Calculated properties

HSE06 run on Sc2CrF8 in C2/m, (221) surface, ending in F (out of CrF2) over 2 F, Sc (out of ScF) and ScF, from the bulk band edges finished: ionization energy = 6.36 eV
r2SCAN run on (001)-oriented BaZrO3 surface in Imma, No. 74, terminated by a half layer of O, with BaZrO beneath, from the bulk band edges finished: ionization energy = 6.30 eV
HSE06 run on (100)-oriented CH3N5OZn surface in Pbcm, No. 57, H-terminated, with O beneath, from the bulk band edges finished: ionization energy = 5.62 eV
HSE06 run on AgPtGaO4 in Imma, (110) surface, ending in half a plane of Ag over 2 O, from the bulk band edges finished: ionization energy = 6.00 eV